Simulation summary

1. WMoS2Te2 in R3m, nitrogen substitutional on sulfur (next to 3 Mo), 1 in 8: r2SCAN+rVV10 (remark: doubtful: the moment doesn't fit the electron count, so bands are partly filled on this k-mesh) total magnetization of the cell 0.778 μ_B, largest atomic spin magnetic moment 0.136 μ_B